Simulation summary

Q: What does transition-state theory with Eckart tunneling on PBE0-D3(BJ)//ωB97X-D3(BJ) give for the gas-phase ligand exchange Ru(Me-amd)2(CO)2 + SiH2I2 → Ru(Me-amd)I(CO)2 + SiH2IN(C(CH3)(NCH3))(CH3) (Me-amd: N,N'-dimethylacetamidinate) (remark: not checked against measurements; overstated, as the saddle lies below the reactants)?
A: The log10(k∞/cm³ molecule⁻¹ s⁻¹) at 100 °C is -16.5, the log10(k∞/cm³ molecule⁻¹ s⁻¹) at 200 °C is -16.6, the log10(k∞/cm³ molecule⁻¹ s⁻¹) at 300 °C is -16.7 and the log10(k∞/cm³ molecule⁻¹ s⁻¹) at 400 °C is -16.7.

Q: What does transition-state theory with Eckart tunneling on ωB97M-V//ωB97X-D3(BJ) give for the protonolysis reaction Ga(C2H5)3 + CH3C(O)OH → Ga(CH3C(O)O)(C2H5)2 + C2H6 in the gas phase (remark: this method missed its lab check on rates; overstated, as the saddle lies below the reactants)?
A: The log10(k∞/cm³ molecule⁻¹ s⁻¹) at 100 °C is -11.0, the log10(k∞/cm³ molecule⁻¹ s⁻¹) at 200 °C is -12.0, the log10(k∞/cm³ molecule⁻¹ s⁻¹) at 300 °C is -12.5 and the log10(k∞/cm³ molecule⁻¹ s⁻¹) at 400 °C is -12.9.

Q: What does transition-state theory with Eckart tunneling on ωB97M-V//ωB97X-D3(BJ) give for the protonolysis reaction SnClI3(g) + HI(g) → SnI4(g) + HCl(g) (remark: this method missed its lab check on rates)?
A: The log10(k∞/cm³ molecule⁻¹ s⁻¹) at 100 °C is -26.1, the log10(k∞/cm³ molecule⁻¹ s⁻¹) at 200 °C is -23.5, the log10(k∞/cm³ molecule⁻¹ s⁻¹) at 300 °C is -21.7 and the log10(k∞/cm³ molecule⁻¹ s⁻¹) at 400 °C is -20.4.

Q: What does transition-state theory with Eckart tunneling on r2SCAN-D4//ωB97X-D3(BJ) give for the gas-phase ligand exchange BBr3 + TiCl4 → BBr2Cl + TiBrCl3 (remark: not checked against measurements)?
A: The log10(k∞/cm³ molecule⁻¹ s⁻¹) at 100 °C is -20.0, the log10(k∞/cm³ molecule⁻¹ s⁻¹) at 200 °C is -18.9, the log10(k∞/cm³ molecule⁻¹ s⁻¹) at 300 °C is -18.2 and the log10(k∞/cm³ molecule⁻¹ s⁻¹) at 400 °C is -17.6.

Task: estimate the transition-state theory with Eckart tunneling on ωB97M-V//ωB97X-D3(BJ) result for the gas-phase ligand exchange PtH2(MeCp)(CH3) + AlH3 → PtH3(MeCp) + AlH2(CH3) (remark: not checked against measurements; part of the path wasn't followed, so the barrier may be higher).
Answer: log10(k∞/cm³ molecule⁻¹ s⁻¹) at 100 °C -18.0, log10(k∞/cm³ molecule⁻¹ s⁻¹) at 200 °C -17.0, log10(k∞/cm³ molecule⁻¹ s⁻¹) at 300 °C -16.4 and log10(k∞/cm³ molecule⁻¹ s⁻¹) at 400 °C -15.9

Q: What does transition-state theory with Eckart tunneling on PBE0-D3(BJ)//ωB97X-D3(BJ) give for the gas-phase ligand exchange WBr5 + SiH(CH3)3 → WHBr4 + SiBr(CH3)3 (remark: not checked against measurements; strong spin-orbit coupling is left out)?
A: The log10(k∞/cm³ molecule⁻¹ s⁻¹) at 100 °C is -17.4, the log10(k∞/cm³ molecule⁻¹ s⁻¹) at 200 °C is -17.1, the log10(k∞/cm³ molecule⁻¹ s⁻¹) at 300 °C is -16.8 and the log10(k∞/cm³ molecule⁻¹ s⁻¹) at 400 °C is -16.6.

Q: What does transition-state theory with Eckart tunneling on PBE0-D3(BJ)//ωB97X-D3(BJ) give for the protonolysis reaction SiH3F(g) + H2(g) → SiH4(g) + HF(g) (remark: the same calculation in ωB97M-V missed its lab check on rates)?
A: The log10(k∞/cm³ molecule⁻¹ s⁻¹) at 100 °C is -42.9, the log10(k∞/cm³ molecule⁻¹ s⁻¹) at 200 °C is -36.3, the log10(k∞/cm³ molecule⁻¹ s⁻¹) at 300 °C is -31.9 and the log10(k∞/cm³ molecule⁻¹ s⁻¹) at 400 °C is -28.9.

Task: estimate the transition-state theory with Eckart tunneling on ωB97M-V//ωB97X-D3(BJ) result for the gas-phase ligand exchange Ir(CH2CHCH2)(CO)3 + SiH3N(CH3)2 → Ir(N(CH3)2)(CO)3 + SiH3CH2CHCH2 (remark: not checked against measurements; a far lower saddle may exist).
Answer: log10(k∞/cm³ molecule⁻¹ s⁻¹) at 100 °C -34.6, log10(k∞/cm³ molecule⁻¹ s⁻¹) at 200 °C -30.9, log10(k∞/cm³ molecule⁻¹ s⁻¹) at 300 °C -28.5 and log10(k∞/cm³ molecule⁻¹ s⁻¹) at 400 °C -26.7

Q: What does transition-state theory with Eckart tunneling on r2SCAN-D4//ωB97X-D3(BJ) give for the gas-phase reaction Ru(cyclo[CHCHCHCHN])(EtCp) + Si(CH3)(OSiH3)3 → Ru(cyclo[CHCHCHCHN])(CH3) + Si(OSiH3)3(cyclo[C(CH2CH3)CHCHCHCH]) (second reactant: a molecular model of a methyl; surface modeled: a low-k organosilicate) (remark: not checked against measurements)?
A: The log10(k∞/cm³ molecule⁻¹ s⁻¹) at 100 °C is -58.6, the log10(k∞/cm³ molecule⁻¹ s⁻¹) at 200 °C is -49.2, the log10(k∞/cm³ molecule⁻¹ s⁻¹) at 300 °C is -43.6 and the log10(k∞/cm³ molecule⁻¹ s⁻¹) at 400 °C is -39.7.

Q: What does transition-state theory with Eckart tunneling on r2SCAN-D4//ωB97X-D3(BJ) give for the gas-phase protolysis Ir(EtCp)(CO)2 + HI → IrI(CO)2 + EtCpH (EtCpH: 1-ethylcyclopentadiene) (remark: the same calculation in ωB97M-V missed its lab check on rates)?
A: The log10(k∞/cm³ molecule⁻¹ s⁻¹) at 100 °C is -24.2, the log10(k∞/cm³ molecule⁻¹ s⁻¹) at 200 °C is -22.1, the log10(k∞/cm³ molecule⁻¹ s⁻¹) at 300 °C is -20.6 and the log10(k∞/cm³ molecule⁻¹ s⁻¹) at 400 °C is -19.6.

Q: What does transition-state theory with Eckart tunneling on PW6B95-D3(BJ)//ωB97X-D3(BJ) give for the gas-phase protolysis Ir(cod)Cp + HI → Ir(cod)I + CpH (cod: 1,5-cyclooctadiene) (remark: the same calculation in ωB97M-V missed its lab check on rates)?
A: The log10(k∞/cm³ molecule⁻¹ s⁻¹) at 100 °C is -24.2, the log10(k∞/cm³ molecule⁻¹ s⁻¹) at 200 °C is -22.0, the log10(k∞/cm³ molecule⁻¹ s⁻¹) at 300 °C is -20.7 and the log10(k∞/cm³ molecule⁻¹ s⁻¹) at 400 °C is -19.7.

Q: What does transition-state theory with Eckart tunneling on PBE0-D3(BJ)//ωB97X-D3(BJ) give for the gas-phase ligand exchange Rh(Me-amd)(CO)2 + SiH3N(CH3)2 → Rh(N(CH3)2)(CO)2 + SiH3N(C(CH3)(NCH3))(CH3) (Me-amd: N,N'-dimethylacetamidinate) (remark: not checked against measurements; in ωB97M-V at 300 °C it's limited by the products' separation, so only an upper bound)?
A: The log10(k∞/cm³ molecule⁻¹ s⁻¹) at 100 °C is -24.2, the log10(k∞/cm³ molecule⁻¹ s⁻¹) at 200 °C is -21.0, the log10(k∞/cm³ molecule⁻¹ s⁻¹) at 300 °C is -19.2 and the log10(k∞/cm³ molecule⁻¹ s⁻¹) at 400 °C is -18.5.

Task: estimate the transition-state theory with Eckart tunneling on r2SCAN-D4//ωB97X-D3(BJ) result for Ga(CH3)3 + CF3 → Ga(CH2)(CH3)2 + CHF3 (abstraction, gas phase).
Answer: log10(k∞/cm³ molecule⁻¹ s⁻¹) at 100 °C -15.2, log10(k∞/cm³ molecule⁻¹ s⁻¹) at 200 °C -14.9, log10(k∞/cm³ molecule⁻¹ s⁻¹) at 300 °C -14.7 and log10(k∞/cm³ molecule⁻¹ s⁻¹) at 400 °C -14.5

Q: What does transition-state theory with Eckart tunneling on PW6B95-D3(BJ)//ωB97X-D3(BJ) give for the gas-phase protolysis Hf(N(CH3)2)3Cp + CH3OH → Hf(N(CH3)2)3(CH3O) + CpH (remark: the same calculation in ωB97M-V missed its lab check on rates; part of the path wasn't followed, so the barrier may be higher)?
A: The log10(k∞/cm³ molecule⁻¹ s⁻¹) at 100 °C is -23.1, the log10(k∞/cm³ molecule⁻¹ s⁻¹) at 200 °C is -21.4, the log10(k∞/cm³ molecule⁻¹ s⁻¹) at 300 °C is -20.3 and the log10(k∞/cm³ molecule⁻¹ s⁻¹) at 400 °C is -19.4.

Q: What does transition-state theory with Eckart tunneling on ωB97M-V//ωB97X-D3(BJ) give for the gas-phase oxidative addition of N2H4 to RuCl4 to form Ru(NH2)2Cl4 (remark: this method missed its lab check on rates; a ground state's spin is unsure; spin-contaminated; needs a change of spin, so may be far slower; may be far slower at low pressure; the pair may be trapped as a complex)?
A: The log10 k (k in cm³ molecule⁻¹ s⁻¹, 100 °C, triplet path, high-pressure limit) is -23.2, the log10 k (k in cm³ molecule⁻¹ s⁻¹, 200 °C, triplet path, high-pressure limit) is -21.1, the log10 k (k in cm³ molecule⁻¹ s⁻¹, 300 °C, triplet path, high-pressure limit) is -19.7 and the log10 k (k in cm³ molecule⁻¹ s⁻¹, 400 °C, triplet path, high-pressure limit) is -18.6.

Q: What does transition-state theory with Eckart tunneling on CCSD(T)//ωB97X-D3(BJ) give for the protonolysis reaction SiHF2CH3(g) + HF(g) → SiHF3(g) + CH4(g) (remark: the same calculation in ωB97M-V missed its lab check on rates)?
A: The log10(k∞/cm³ molecule⁻¹ s⁻¹) at 100 °C is -33.8, the log10(k∞/cm³ molecule⁻¹ s⁻¹) at 200 °C is -29.6, the log10(k∞/cm³ molecule⁻¹ s⁻¹) at 300 °C is -26.7 and the log10(k∞/cm³ molecule⁻¹ s⁻¹) at 400 °C is -24.7.